Calculated properties

bare Al(111) slab, surface Al atom (bonded to 9 Al, and to Al of the adsorbate; level with the adsorbate-free surface's top heavy atom; one of 2 alike) beside the adsorbed product of the step AlHMe2 → AlMe2* + H*, adsorption density 0.91 nm⁻² by r2SCAN on r2SCAN+rVV10 geometries (remark: the product may have lower forms) => initial-state Bader charge of Al (no core hole) -0.10 e, net Bader charge of the core-ionized aluminum atom, core-hole charge included -1.59 e, initial-state ΔBE(Al 2p3/2) range across like atoms (max − min) 0.25 eV
N vacancy with 2 H atoms added near the interface between Si<sub>3</sub>N<sub>4</sub> and Si(001), 3.7 angstroms inside the Si<sub>3</sub>N<sub>4</sub> (amorphous) from interface 1 by HISS (remark: one site in one model; the passivant doesn't stay bonded at the defect; not checked against measurements) => passivation energy gain relative to 2 free H atoms (positive = bound), for charge +1 both with and without the added atoms 5.33 eV, energy released on binding 2 free H atoms, E<sub>F</sub> = E<sub>VBM</sub> of Si 5.33 eV, energy released on binding 2 free H atoms, E<sub>F</sub> at mid-gap of Si 5.33 eV
amorphous Ga-Zn-O with Ga:Zn = 1:2, O atom (of a hydroxyl; neighbours Zn at 1.87 Å (which has 4 O), Zn at 1.93 Å (4 O); H at 0.972 Å; 0.97 Å from the defect) at interstitial H (charge +1; as a hydroxyl; nearest metals Zn at 2.4 Å, Zn at 2.5 Å, Ga at 2.6 Å, Zn at 2.7 Å and Ga at 3.4 Å), 1 eV line broadening, absolute energy scale set by the measured peak of ZnO by r2SCAN with half a core hole (remark: not checked against measurements; a learned potential made the glass; includes a lasting rearrangement of the glass) => height of the only peak in the O K-edge absorption cross-section 1.59 Mb
amorphous In-Ga-O with In:Ga = 3:1, O atom (bonded to 1 In and 2 Ga; 2.91 Å from the defect) at an O vacancy (charge +2; the missing O was bonded to 3 In and 1 Ga; nearest metals In at 2.1 Å, Ga at 2.4 Å, In at 2.5 Å, In at 2.7 Å and Ga at 3.3 Å) by r2SCAN meta-GGA (remark: such values missed their lab check; a learned potential made the glass; the sign means little, as η is near 1) => ¹⁷O C_Q 4.55 MHz, electric field gradient asymmetry parameter 0.96